First-principles data

Formula  Space group  Case  Theory  Density of states within about 0.2 eV of the Fermi level [states/eV per atom]  Energy relative to the unstrained cell [meV/atom]  Mean in-plane stress, positive in tension [GPa]
orthorhombic In4SeS  #38  (001)-plane biaxial strain: +1%  HSE06  0.173  1.124  0.671